Computed values

* Si(100)-(2×1) with the dangling bond of each dimer atom saturated by H, band of the C-H stretch of CH bonded to two C (2 modes per cell) at the reacting site after the step Si-H* + Ir(acac)3 → Si-Ir(acac)2* + Hacac, 1.2 nm² cell: r²SCAN+rVV10 (remark: the product may have lower forms) harmonic wavenumber (intensity-weighted mean) 3178 cm-1, anharmonic wavenumber (Morse estimate) 3051 cm-1, harmonic wavenumber with D in place of H 2345 cm-1
* amorphous In-Ga oxide (In:Ga = 1:1), In atom (bonded to 5 O at 2.00 to 2.34 Å), defect-free, quenched sample 6: HSE06 on r²SCAN geometries (remark: such values missed their lab check, which had only other elements; a learned potential made the glass) quadrupole coupling C_Q of ¹¹⁵In -318 MHz
* wurtzite aluminum nitride, vacancy–Ge complex (V_Al–Ge_Al), charge 0, spin 1, about C1 symmetry, nucleus: Ge with 4 N at 1.79 to 1.90 Å, part of the defect, 3.75 Å from the atom with the most spin: DD-PBE0 on HSE06 geometries (remark: the isotropic part lacks core polarization) isotropic ⁷³Ge hyperfine coupling a 0.33 MHz, axial ⁷³Ge hyperfine coupling b (A∥ = a + 2b) 0.03 MHz
* aqueous cleavage of the Ge-Ge bond of Ge(OH)2-Ge on an edge of a ten-atom cage cut from germanium and capped with H, as on a (100) face (a cluster model of germanium) by water, 3 further explicit waters, in pure water, direct path with no adduct: ωB97M-V/C-PCM//B3LYP-D4 (remark: this method missed its lab check; no saddle was found, so a constrained structure stands in for it) Gibbs energy of the first transition state relative to the separated reactants (Ge-O forms and Ge-Ge breaks, 25 °C) 130.4 kJ/mol